TMS-functionalized α-cristobalite SiO2(101) with 2.4 O-TMS and 2.4 OH per nm², N atom (in a molecule with no bond to the surface; bonded to H, C and N; donating an H bond to O) of intact adsorbed 1,2,4-triazole, 0.61 nm⁻² coverage by PBEsol ΔSCF on r2SCAN+rVV10 geometries (remark: not checked against measurements; one of several forms of this termination) => core-level N 1s binding-energy shift (relative to N bonded to H, C and N in gaseous triazole) -1.45 eV
beta-Si3N4 (0001) (clean surface), N atom (in C6H18N3Si; bonded to 2 C and Si) of reacted SiH(NMe2)3 (split into C6H18N3Si (on N and Si) and H (on N)), 0.67 nm⁻² coverage by HSE06 ΔSCF on r2SCAN+rVV10 geometries (remark: not checked against measurements; the surface is metastable, as it has a lower form; other products may be lower) => N 1s BE shift relative to N coordinated to 2 C and one Si in tris(dimethylamino)silane (TDMAS) vapor 0.09 eV
Si(001)–Si4O5N2 interface, N atom (bonded to 3 Si at 1.71 to 1.73 Å; 3.4 Å from the defect's centre; 1.9 Å into the amorphous Si4O5N2 from the interface) at an N dangling bond (backed by two Si) with added F (charge 0; 5.0 Å into the amorphous Si4O5N2 from the interface) in a stack by HSE06 ΔSCF (remark: atoms' shifts narrowly missed their lab check; one small model of the interface) => N 1s CLS vs. the same atom with the defect absent 0.21 eV
pristine surface of amorphous InGaZnO4, N atom (in C4H12HfN2; bonded to 2 C and Hf, and to Zn of the surface) of the adsorbed product of the step Hf(NMe2)3* → Hf(NMe2)2* + NMe2* (earlier: Hf(NMe2)4 dissociates at its bond to NMe2), 0.86 nm⁻² coverage by PBEsol ΔSCF on r2SCAN+rVV10 geometries (remark: not checked against measurements; one small patch, and a learned potential made the glass; the product may have lower forms) => N 1s core-electron binding energy shift (ΔCEBE) relative to N coordinated by 2 C and one Hf in the free TDMAH molecule 1.05 eV
ZrHfO4 [Pc], complex of nitrogen at the oxygen position and titanium at the hafnium position, polar orthorhombic phase, Hf and Zr in alternate (001) planes, charge +3, on the O site with 2 Hf at 2.04 to 2.13 Å and 1 Zr at 2.17 Å, atom: N with 2 O at 1.45 Å, 1 Ti at 1.98 Å and 1 Hf at 2.35 Å, part of the defect by HSE06 ΔSCF on r2SCAN geometries (remark: such values missed their lab check) => N 1s BE shift referenced to the nitrogen-on-oxygen defect with charge -1 6.55 eV
Al2SiO5-on-GaN heterostructure with (0001) substrate orientation, N atom (bonded to 1 Ge at 1.90 Å and 3 Ga at 1.98 to 2.00 Å; bonded to the added Ge; 1.5 Å into the GaN from the interface at the Ga face (0001) of GaN) at a Ga dangling bond (backed by three N) with Ge in place of the Ga (charge +1; spin moment 1 μB; 0.9 Å into the GaN from the interface at the Ga face (0001) of GaN) in a stack by r2SCAN ΔSCF on HSE06 geometries (remark: atoms' shifts narrowly missed their lab check; one small model of the interface; the mean of any spin-split line) => N 1s CLS vs. the mean BE in the defect-free GaN interior 0.87 eV
(OH + H)/Si(100)-(2×1) (one pair per dimer, all OH on one side of the row), N atom (in a molecule with no bond to the surface; bonded to H, C and N; donating an H bond to O) of intact adsorbed 1,2,4-triazole, 0.85 nm⁻² coverage by HSE06 ΔSCF on r2SCAN+rVV10 geometries (remark: not checked against measurements; the surface is metastable, as it has a lower form) => core-level N 1s binding-energy shift (relative to N bonded to H, C and N in gaseous triazole) -1.73 eV
monoclinic HfO2(001) after amination, with bridge-bonded NH2 at 3.8 nm⁻² and bridge-bonded OH at 3.8 nm⁻², N atom (bonded to 2 C, and to Hf of the surface) of intact adsorbed pyridine, 0.95 nm⁻² coverage by HSE06 ΔSCF on r2SCAN+rVV10 geometries (remark: not checked against measurements; the surface is metastable, as it has a lower form) => core-level N 1s binding-energy shift relative to N bonded to 2 C in gaseous pyridine -0.11 eV
W(110) (clean surface), N atom (bonded to N, and to 3 W of the surface) of intact adsorbed N2O, 0.88 nm⁻² coverage by r2SCAN ΔSCF on r2SCAN+rVV10 geometries (remark: not checked against measurements; at best metastable, as a reacted form is lower) => N 1s XPS BE shift (ref. N bonded to N in N2O gas, adsorbate-free surface WF added) -5.78 eV, initial-state component of the N 1s binding-energy shift with respect to N bonded to one other N in the free N2O molecule (vacuum-referenced by adding the adsorbate-free surface's work function) -0.33 eV, final-state contribution ΔE_final to the N 1s BE shift from N bonded to a neighboring N in gaseous N2O (vacuum-referenced by adding the adsorbate-free surface's work function) -5.45 eV
Cu(100) (clean surface), N atom (bonded to N, and to 2 Cu of the surface) of intact adsorbed N2O, 0.99 nm⁻² coverage by r2SCAN ΔSCF on r2SCAN+rVV10 geometries (remark: not checked against measurements; at best metastable, as a reacted form is lower) => N 1s XPS BE shift (ref. N bonded to N in N2O gas, adsorbate-free surface WF added) -6.65 eV, initial-state component of the N 1s binding-energy shift with respect to N bonded to one other N in the free N2O molecule (vacuum-referenced by adding the adsorbate-free surface's work function) -1.31 eV, final-state contribution ΔE_final to the N 1s BE shift from N bonded to a neighboring N in gaseous N2O (vacuum-referenced by adding the adsorbate-free surface's work function) -5.34 eV
a-Ta2O5 functionalized with OH at 4.7 groups/nm², N atom (in C12H29N3Ta; bonded to C and Ta) of the adsorbed product of the step O-H* + Ta(NtBu)(NEt2)3 → O-Ta(NtBu)(NEt2)2* + HNEt2, 0.79 nm⁻² coverage by HSE06 ΔSCF on r2SCAN+rVV10 geometries (remark: not checked against measurements; one small patch, and a learned potential made the glass; the surface is metastable, as it has a lower form; the product may have lower forms) => core-level N 1s binding-energy shift (relative to N bonded to C and Ta in gaseous Ta(NtBu)(NEt2)3) -1.11 eV
hydroxylated monoclinic ZrO2(-111), with 4.5 bridging OH per nm², N atom (in C12H29N3Ta; bonded to C and Ta, and to Zr of the surface) of the adsorbed product of the step O-H* + Ta(NtBu)(NEt2)3 → O-Ta(NtBu)(NEt2)2* + HNEt2, coverage 0.75 per nm² by HSE06 ΔSCF on r2SCAN+rVV10 geometries (remark: not checked against measurements; the product may have lower forms) => core-level N 1s binding-energy shift (relative to N bonded to C and Ta in gaseous Ta(NtBu)(NEt2)3) -0.60 eV